Simulation summary

At the DFT-PBEsol level, monoclinic PBiO5 [C2/c, #15] shows a mean electron effective mass of 1.14 m_e.
According to hybrid DFT (HSE06), rhombohedral CdHg3ZnS5 [R3m, #160] has a mean electron effective mass of 0.10 m_e.
According to mBJ, tetragonal Na2TlPO4 [I-42m, #121] has a mean electron effective mass of 0.81 m_e.
According to HISS, rhombohedral InAl3P3Sb [R3m, #160] has a mean electron effective mass of 0.32 m_e.
At the optB88-vdW level, orthorhombic AgAlSSe [I2_12_12_1, #24] shows a mean electron effective mass of 0.17 m_e.
According to r2SCAN+rVV10, orthorhombic Cd4HgSe2Te3 [Imm2, #44] has a mean electron effective mass of 0.06 m_e.
At the DFT (r2SCAN) level, tetragonal BaYS2F [P4/mmm, #123] shows a mean electron effective mass of 0.39 m_e.
According to DFT (r2SCAN), orthorhombic Sr2PtO4 [Imma, #74] has a mean electron effective mass of 1.35 m_e.
At the DFT (r2SCAN) level, GaAl6As7 [I-4m2] (remark: doubtful) shows a mean electron effective mass of 0.33 m_e.
At the HISS level, monoclinic HgPb2ICl3 [Cm, #8] shows a mean electron effective mass of 0.35 m_e.
At the TASK level, monoclinic CaPb2Br5Cl [Cm, #8] shows a mean electron effective mass of 0.72 m_e.
At the DFT (r2SCAN) level, trigonal Be2CdZnS4 [P3m1, #156] shows a mean electron effective mass of 0.34 m_e.
At the DFT-PBEsol level, orthorhombic Sc4MoWN8 [F222, #22] shows a mean electron effective mass of 0.36 m_e.
At the r2SCAN+D3(BJ)-ATM level, rhombohedral Al7NAs6 [R3, #146] shows a mean electron effective mass of 0.31 m_e.
According to DFT-PBEsol, orthorhombic Cu2SOH2 [Pmn2_1, #31] has a mean electron effective mass of 0.42 m_e.
According to SOGGA, tetragonal Na2SCl4IBr [I4, #79] (remark: doubtful) has a mean electron effective mass of 0.34 m_e.
At the HSE06+D3(BJ) level, rhombohedral GeSn2S6 [R-3, #148] shows a mean electron effective mass of 0.38 m_e.
At the r2SCAN+D4 level, tetragonal LiLa2CuO2Te2 [P-4m2, #115] (remark: doubtful) shows a mean electron effective mass of 0.57 m_e.
At the DFT-PBEsol level, orthorhombic K2CaTe2 [Ibam, #72] shows a mean electron effective mass of 0.29 m_e.
At the HSEsol level, monoclinic Ag4C2SO5 [Pm, #6] shows a mean electron effective mass of 0.89 m_e.
According to r2SCAN+D3(BJ), orthorhombic I3F [Cmc2_1, #36] has a mean electron effective mass of 0.42 m_e.
According to hybrid DFT (HSE06), tetragonal Mg2CdZnO4 [I-42m, #121] has a mean electron effective mass of 0.30 m_e.
At the DFT-PBEsol level, rhombohedral LaLu4AgS8 [R3m, #160] shows a mean electron effective mass of 0.55 m_e.
At the DFT (r2SCAN) level, trigonal SrCa2Sb2 [P-3m1, #164] shows a mean electron effective mass of 0.60 m_e.